a 4-layer stack of MoS2 in AbA CaC AcA CaC stacking (sites lettered from the bottom, anions in capitals) was studied in HSE06 on r²SCAN+rVV10 geometries (remark: not checked against measurements), where its valence band maximum relative to the vacuum above (at Γ) equals -5.782 eV, its share of the valence band maximum on layer 1 from the bottom equals 15 %, its share of the valence band maximum on layer 2 from the bottom equals 43 %, its share of the valence band maximum on layer 3 from the bottom equals 34 %, its share of the valence band maximum on layer 4 from the bottom equals 8 % and its conduction band minimum relative to the vacuum above (at K) equals -4.215 eV.
a 5-layer stack of WS2 in AbA CaC AbA BaB AcA stacking (registry given bottom first, anions in caps) was studied in HSE06 on r²SCAN+rVV10 geometries (remark: not checked against measurements), where its valence band maximum relative to the vacuum above (at Γ) equals -5.584 eV, its share of the valence band maximum on layer 1 from the bottom equals 4 %, its share of the valence band maximum on layer 2 from the bottom equals 20 %, its share of the valence band maximum on layer 3 from the bottom equals 36 %, its share of the valence band maximum on layer 4 from the bottom equals 31 % and its share of the valence band maximum on layer 5 from the bottom equals 9 %.